Calculated properties

formula; space group; method; bulk modulus K [GPa]
Cs2AgBiCl6 double perovskite; Fm-3m; r2SCAN+rVV10; 32
Ti4Ni2N; Fd-3m; r2SCAN; 195
Au2Ba4AsP; P2/m; r2SCAN+rVV10; 30
Ni4InSe8; F-43m; r2SCAN; 60
AlLi4SbO6; C2; r2SCAN; 114
FeNiRhIr; Pmm2; r2SCAN; 244
CuMoTiHf; P4mm; r2SCAN; 147
Y2Rh3AuGe4; P-4m2; r2SCAN; 141
C6H8MnO4S2; P21212; r2SCAN+rVV10; 24
BiMg2Sc; P4/mmm; r2SCAN; 49
Pd11V; Cmmm; r2SCAN; 183
Al4As2O9; Pbam; r2SCAN; 123
BaZn2P2O8; P21/c; r2SCAN; 62
Cu2NiP; R3m; r2SCAN; 151
CuSb2; Pnnm; r2SCAN; 75
AlGaCu2Se4; I-4; r2SCAN; 71
Rh2CaSr2; Immm; r2SCAN; 42
Au2AgNiBa8; P2/m; r2SCAN; 16
VK4P2S9; Pna21; r2SCAN+rVV10; 22
MoZr2Ge2; P4/mbm; r2SCAN; 162
C8H18O12U; P-1; r2SCAN+rVV10; 17
Sr2ZnSe3O9; P-1; r2SCAN; 47
C14H13Ag2NO5P2; P-1; r2SCAN+rVV10; 14
SnInCa2; P21/m; r2SCAN; 39
Cr4AlCuS8; F-43m; r2SCAN; 98
TaCoRhPd; Pmmm; r2SCAN; 236
HfTiNi4Al2; P-6m2; r2SCAN; 170
Cu3AgZn4; P4/mmm; r2SCAN; 127
Ti4LaS8; R-3m; r2SCAN; 59
Ba2ZnSbTe5; Cmc21; r2SCAN+rVV10; 32
V2Ga3; P4/m; r2SCAN; 123
GaCo2Mg2; P4/mbm; r2SCAN; 94